First-principles data

[r²SCAN] (112̄0)-oriented MoSiC₂ surface (space group R3m, no. 160), 4.6 Å film: density of states within about 0.2 eV of the Fermi energy = 0.388 states/eV per atom
[PBEsol+DMFT] Co₂Ni₂Cu₃ (space group R3̄m, no. 166): max. long-lived d moment (PM state) = 0.975 μB, max. d-shell μ_inst = 1.651 μB, quasiparticle mass enhancement factor m*/m_b = 2.437
[HSE] HfNb2Mo8 (space group C2/m), (001) surface, 13.7 Å film: calculated bandgap energy = 0.00 eV
[GGA-PBEsol] (101̄0)-oriented Sc₃Pt₂ surface (space group P3̄m1, no. 164), 15.7 Å film: calculated bandgap energy = 0.00 eV
[GGA-PBEsol] Ni₂Sn₃ (space group P6₃/mmc, no. 194), neutral nickel-site vacancy, 30-atom cell, Sn-rich: energy of formation = 0.40 eV
[r²SCAN] InCrS3, sheet: a = 3.744 Å, unit cell dimension b = 6.170 Å, vertical distance between the top and bottom atoms = 6.614 Å
[HSE] (010)-oriented Ca₅As₄P₄ surface (space group C2/m, no. 12), 6.0 Å film: ⟨d_NN⟩ = 2.493 Å, z_max − z_min of the slab's atomic positions = 3.925 Å, minimum distance between any two atoms = 2.213 Å
[GGA-PBEsol] (100)-oriented MnCo₅Ga₂ surface (space group I4/mmm, no. 139), 8.0 Å film: surface energy γ = 2.05 J/m2
[r2SCAN+rVV10] Nb₄VMn₅ (space group P4/mmm, no. 123): atomic volume = 13.6 A^3/atom
[optB88-vdW] BaGaP₂O₈ (space group C2/m, no. 12), germanium incorporated on the phosphorus sublattice, 1 in 6: density of states within about 0.4 eV of the Fermi energy = 0.751 states/eV per atom
[optB86b-vdW] wurtzite InP (space group P6₃mc, no. 186), iridium incorporated on the indium sublattice, 1 in 18: calculated highest occupied to lowest unoccupied eigenvalue gap = 0.000 eV
[HSE12s] TiAu, (100)-oriented slab, about 14 Å thick, with Cu for the outermost Au: density of states within about 0.2 eV of the Fermi energy = 0.456 states/eV per atom, electron spin polarization in an energy window around E_F = 0.38 %, largest single-site spin moment (m_max) = 1.537 μB
[HSE] (100)-oriented Cs₂TcBr₄I₂ surface (space group I4/mmm, no. 139), 11.7 Å film: WF = 5.76 eV
[r²SCAN] (112̄0)-oriented YCr₂O₆ surface (space group P3̄1m, no. 162), 9.8 Å film: ionization energy = 5.80 eV
[SCAN+rVV10] (112̄0)-oriented LiBaAlF₆ surface (space group P312, no. 149), 5.1 Å film (remark: doubtful: it includes the strain energy of another functional's geometry): surface energy γ = 0.64 J/m2
[rev-vdW-DF2] Zr₃Nb₂N₅ (space group C2/m, no. 12), neutral niobium on the zirconium site (site 1 of 2), 30-atom cell, from the pure elements (remark: doubtful: it includes the strain energy of another functional's geometry): energy of formation = 1.63 eV
[GGA-PBEsol] Ca₆MoO₈ (space group Fm3̄m, no. 225), neutral molybdenum self-interstitial, 30-atom cell: greatest distance moved by any host atom = 3.218 Å
[HSEsol] Ag2CrBr6 (space group R-3): magnetic moment per atom = 0.22 μ_B/atom
[HSE] Ir₃Ni₅ (space group Cmmm, no. 65), neutral iridium-site vacancy (next to 2 Ir and 10 Ni), 32-atom cell: density of states within about 0.4 eV of the Fermi energy = 0.854 states/eV per atom
[HSE] Mg₃La₃PdIn₂, (101̄0)-oriented slab, about 13 Å thick (on the ordered crystal's own axes), with Ga for the outermost In: WF = 2.83 eV
[r²SCAN] AgSn₂GeAs₄ (space group I4̄2m, no. 121): a = 6.134 Å, lattice constant c = 11.62 Å
[GGA-PBEsol] MgBeZn2O4 (space group I-42m): single-crystal elastic constant C13 = 134.1 GPa, single-crystal elastic constant C33 = 181.5 GPa, single-crystal elastic constant C44 = 91.48 GPa, Poisson's ratio (Hill) = 0.333, longitudinal sound velocity v_l (polycrystalline) = 7.106 km s⁻¹, polycrystalline transverse sound velocity = 3.560 km s⁻¹
[TM] Ti₂Ge (space group P4/nmm, no. 129), neutral hydrogen in an interstitial position, 24-atom cell: density of states within about 0.4 eV of the Fermi energy = 0.839 states/eV per atom
[MACE-MPA-0 (machine-learned potential)] Pb4Sn2Se5Te (space group P3m1), neutral Se vacancy (site 5 of 5), 36-atom cell, from the pure elements: energy of formation = 1.82 eV
[r²SCAN] LaGd2Al3F18 (space group Immm): E_f = -4.08 eV atom⁻¹
[r²SCAN] (110)-oriented Pd₇SnP₂ surface (space group Fmmm, no. 69), 7.9 Å film: ⟨d_NN⟩ = 2.440 Å, z_max − z_min of the slab's atomic positions = 5.942 Å, minimum distance between any two atoms = 2.343 Å
[GGA-PBEsol] BaSrPtO₃ (space group C2/m, no. 12): hole effective mass (harmonic mean over directions) = 1.506 mₑ, modulus of rigidity (Hill average) = 52.01 GPa, Hill Young's modulus E_H = 134.2 GPa, Poisson's ratio (Hill) = 0.291, longitudinal sound velocity v_l (polycrystalline) = 4.669 km s⁻¹
[vdW-DF3-opt1] GeSc₂Te₄ (space group I4̄m2, no. 119): atomic volume = 28.3 A^3/atom
[r²SCAN] TlAuSe (space group C2/m) (remark: doubtful: the average over energy may be far from the value at the Fermi level itself, and can even change the other way): density of states within about 0.4 eV of the Fermi energy = 0.084 states/eV per atom
[GGA-PBEsol] Nb₄ZnSnC₂ (space group P6̄m2, no. 187), neutral zinc on the tin site, 32-atom cell: density of states within about 0.4 eV of the Fermi energy = 0.447 states/eV per atom
[r2SCAN+rVV10] Ta₂Se (space group P4/nmm, no. 129), nitrogen incorporated on the selenium sublattice, 1 in 8: density of states within about 0.4 eV of the Fermi energy = 0.463 states/eV per atom
[r²SCAN] (100)-oriented ordered Mg₀.₄Zn₀.₆S surface (space group I4̄m2, no. 119), 5.8 Å film: surface energy γ = 0.63 J/m2